Calculated properties

According to DFT-r2SCAN, ZrCo5P2 (space group Immm) has a net magnetic moment of 0.00 μB per atom.
According to r²SCAN+U, K4MnMo3O12 (space group P-1) has an energy above hull of 0.0 meV/atom and a density of 3.24 g/cm³.